Calculations on the Y-Al compound Y7Al (Fm-3m, no. 225) with DFT-r2SCAN yield a principal component of the electric field gradient at the aluminum site of 0.00 ×10²¹ V/m².

With DFT-r2SCAN, we obtain for bismuth metasilicate (C2/c, no. 15) a principal component of the electric field gradient at the silicon site of -0.79 ×10²¹ V/m² and a silicon electric field gradient (EFG) asymmetry parameter of 0.15.

With DFT-r2SCAN, we obtain for Cl3Re6Se8Tl (P-1, no. 2) a principal component of the electric field gradient at the thallium site of -7.68 ×10²¹ V/m² and a thallium electric field gradient (EFG) asymmetry parameter of 0.40.

With DFT-r2SCAN, we obtain for W6Ni6C (Fd-3m) a principal component of the electric field gradient at the tungsten site of 7.84 ×10²¹ V/m², a tungsten electric field gradient (EFG) asymmetry parameter of 0.88 and a principal component of the electric field gradient at the carbon site of 0.00 ×10²¹ V/m².

Calculations on the Ca-Ni-Sn compound CaNi2Sn (Pmma, no. 51) with DFT-r2SCAN yield a principal component of the electric field gradient at the calcium site of 1.34 ×10²¹ V/m², a calcium electric field gradient (EFG) asymmetry parameter of 0.35, a magnitude of e²qQ/h at the Ca site of 1.32 MHz, a highest-frequency Ca NQR line of 0.280 MHz, a principal component of the electric field gradient at the tin site of 9.70 ×10²¹ V/m² and a tin electric field gradient (EFG) asymmetry parameter of 0.28.

With r²SCAN+rVV10, we obtain for Br3H2Tl (C2/c, no. 15) a principal component of the electric field gradient at the thallium site of -6.54 ×10²¹ V/m², a thallium electric field gradient (EFG) asymmetry parameter of 0.65, a principal component of the electric field gradient at the hydrogen site of 0.92 ×10²¹ V/m², a hydrogen electric field gradient (EFG) asymmetry parameter of 0.04, a magnitude of e²qQ/h at the H site of 0.064 MHz and a highest-frequency H NQR line of 0.048 MHz.

With r²SCAN+U, we obtain for AgMn7O12 (silver manganese oxide) (Im-3, no. 204) a principal component of the electric field gradient at the silver site of 0.00 ×10²¹ V/m², a principal component of the electric field gradient at the oxygen site of -8.62 ×10²¹ V/m², an oxygen electric field gradient (EFG) asymmetry parameter of 0.65, a magnitude of e²qQ/h at the O site of 5.34 MHz and a highest-frequency O NQR line of 1.50 MHz.

With DFT-r2SCAN, we obtain for Pd2CuZn3Ga3 (P-62m) a principal component of the electric field gradient at the gallium site of -3.31 ×10²¹ V/m², a gallium electric field gradient (EFG) asymmetry parameter of 0.67, a magnitude of e²qQ/h at the Ga site of 13.7 MHz and a highest-frequency Ga NQR line of 7.32 MHz.

Calculations on alpha-sodium manganese(III) oxide (C2/m, no. 12) with r²SCAN+U yield a principal component of the electric field gradient at the sodium site of -1.09 ×10²¹ V/m², a sodium electric field gradient (EFG) asymmetry parameter of 0.62, a magnitude of e²qQ/h at the Na site of 2.75 MHz, a highest-frequency Na NQR line of 1.46 MHz, a principal component of the electric field gradient at the manganese site of -2.75 ×10²¹ V/m² and a manganese electric field gradient (EFG) asymmetry parameter of 0.65.

With r²SCAN+rVV10, we obtain for CuScSnTe3 (C2/m) a principal component of the electric field gradient at the copper site of 1.08 ×10²¹ V/m², a copper electric field gradient (EFG) asymmetry parameter of 0.53, a magnitude of e²qQ/h at the Cu site of 5.74 MHz, a highest-frequency Cu NQR line of 3.00 MHz, a principal component of the electric field gradient at the scandium site of 0.91 ×10²¹ V/m² and a scandium electric field gradient (EFG) asymmetry parameter of 0.09.

Calculations on C13H14AgClN2O4S2 (P-1, no. 2) with r²SCAN+rVV10 yield a principal component of the electric field gradient at the silver site of -19.9 ×10²¹ V/m², a silver electric field gradient (EFG) asymmetry parameter of 0.13, a principal component of the electric field gradient at the chlorine site of 0.61 ×10²¹ V/m², a chlorine electric field gradient (EFG) asymmetry parameter of 0.86, a magnitude of e²qQ/h at the Cl site of 1.21 MHz and a highest-frequency Cl NQR line of 0.675 MHz.

Calculations on Fr2TeSe8 (P-1) with r²SCAN+rVV10 yield a principal component of the electric field gradient at the francium site of -5.76 ×10²¹ V/m², a francium electric field gradient (EFG) asymmetry parameter of 0.41, a principal component of the electric field gradient at the tellurium site of -105 ×10²¹ V/m² and a tellurium electric field gradient (EFG) asymmetry parameter of 0.08.

With DFT-r2SCAN, we obtain for LiZn2InS4 (lithium zinc indium sulfide) (I-42m, no. 121) a principal component of the electric field gradient at the sulfur site of -7.86 ×10²¹ V/m², a sulfur electric field gradient (EFG) asymmetry parameter of 0.60, a magnitude of e²qQ/h at the S site of 13.2 MHz and a highest-frequency S NQR line of 6.98 MHz.

With r²SCAN+rVV10, we obtain for C12H14CuO7P2 (C2/c, no. 15) a principal component of the electric field gradient at the copper site of 18.7 ×10²¹ V/m², a copper electric field gradient (EFG) asymmetry parameter of 0.78, a magnitude of e²qQ/h at the Cu site of 99.7 MHz, a highest-frequency Cu NQR line of 54.7 MHz, a principal component of the electric field gradient at the phosphorus site of 3.26 ×10²¹ V/m² and a phosphorus electric field gradient (EFG) asymmetry parameter of 0.52.

With DFT-r2SCAN, we obtain for the Ni-Zr-In compound Ni2ZrIn (Pmma, no. 51) a principal component of the electric field gradient at the zirconium site of 4.09 ×10²¹ V/m², a zirconium electric field gradient (EFG) asymmetry parameter of 0.30, a magnitude of e²qQ/h at the Zr site of 17.4 MHz, a highest-frequency Zr NQR line of 5.13 MHz, a principal component of the electric field gradient at the indium site of 6.25 ×10²¹ V/m² and an indium electric field gradient (EFG) asymmetry parameter of 0.22.

Calculations on Sr2HgBiP (strontium mercury bismuth phosphide) (P2_1/m, no. 11) with r²SCAN+rVV10 yield a principal component of the electric field gradient at the bismuth site of -39.4 ×10²¹ V/m², a bismuth electric field gradient (EFG) asymmetry parameter of 0.38, a magnitude of e²qQ/h at the Bi site of 402 MHz, a highest-frequency Bi NQR line of 66.3 MHz, a principal component of the electric field gradient at the phosphorus site of 7.43 ×10²¹ V/m² and a phosphorus electric field gradient (EFG) asymmetry parameter of 0.29.

Calculations on the Ti-Nb-Rh compound Ti2NbRh3 (P4/mmm, no. 123) with DFT-r2SCAN yield a principal component of the electric field gradient at the titanium site of 0.47 ×10²¹ V/m², a titanium electric field gradient (EFG) asymmetry parameter of 0.00, a magnitude of e²qQ/h at the Ti site of 2.83 MHz, a highest-frequency Ti NQR line of 0.606 MHz, a principal component of the electric field gradient at the niobium site of -2.04 ×10²¹ V/m² and a niobium electric field gradient (EFG) asymmetry parameter of 0.00.

With r²SCAN+U+rVV10, we obtain for Cl6MnRbSb (P312, no. 149) a principal component of the electric field gradient at the chlorine site of 8.24 ×10²¹ V/m², a chlorine electric field gradient (EFG) asymmetry parameter of 0.96, a magnitude of e²qQ/h at the Cl site of 16.3 MHz and a highest-frequency Cl NQR line of 9.30 MHz.

Calculations on Rb2HgF6 (rubidium mercury fluoride) (Fm-3m, no. 225) with DFT-r2SCAN yield a principal component of the electric field gradient at the rubidium site of 0.00 ×10²¹ V/m², a principal component of the electric field gradient at the fluorine site of 20.0 ×10²¹ V/m² and a fluorine electric field gradient (EFG) asymmetry parameter of 0.00.

Calculations on Tl2ScPuS4 (thallium scandium plutonium sulfide) (P2/m, no. 10) with r²SCAN+rVV10 yield a principal component of the electric field gradient at the scandium site of 0.85 ×10²¹ V/m², a scandium electric field gradient (EFG) asymmetry parameter of 0.64, a magnitude of e²qQ/h at the Sc site of 4.53 MHz and a highest-frequency Sc NQR line of 0.928 MHz.

Calculations on the Nb-Zn-Sn compound Nb14ZnSn (P4/mmm, no. 123) with DFT-r2SCAN yield a principal component of the electric field gradient at the zinc site of -0.67 ×10²¹ V/m², a zinc electric field gradient (EFG) asymmetry parameter of 0.00, a magnitude of e²qQ/h at the Zn site of 1.96 MHz, a highest-frequency Zn NQR line of 0.589 MHz, a principal component of the electric field gradient at the tin site of 0.15 ×10²¹ V/m² and a tin electric field gradient (EFG) asymmetry parameter of 0.00.

With DFT-r2SCAN, we obtain for the Sc-Zr-Zn-Ga compound ScZrZn2Ga2 (P-3m1, no. 164) a principal component of the electric field gradient at the gallium site of 5.06 ×10²¹ V/m², a gallium electric field gradient (EFG) asymmetry parameter of 0.00, a magnitude of e²qQ/h at the Ga site of 20.9 MHz and a highest-frequency Ga NQR line of 10.5 MHz.

Calculations on the La-Pd-Cu compound La2Pd2Cu15 (R-3m, no. 166) with DFT-r2SCAN yield a principal component of the electric field gradient at the lanthanum site of 2.12 ×10²¹ V/m², a lanthanum electric field gradient (EFG) asymmetry parameter of 0.00, a magnitude of e²qQ/h at the La site of 10.6 MHz, a highest-frequency La NQR line of 2.27 MHz, a principal component of the electric field gradient at the palladium site of 8.18 ×10²¹ V/m² and a palladium electric field gradient (EFG) asymmetry parameter of 0.00.

With r²SCAN+rVV10, we obtain for ISeV (I-4m2, no. 119) a principal component of the electric field gradient at the vanadium site of 3.46 ×10²¹ V/m², a vanadium electric field gradient (EFG) asymmetry parameter of 0.92, a magnitude of e²qQ/h at the V site of 4.35 MHz, a highest-frequency V NQR line of 0.848 MHz, a principal component of the electric field gradient at the selenium site of -6.75 ×10²¹ V/m² and a selenium electric field gradient (EFG) asymmetry parameter of 0.40.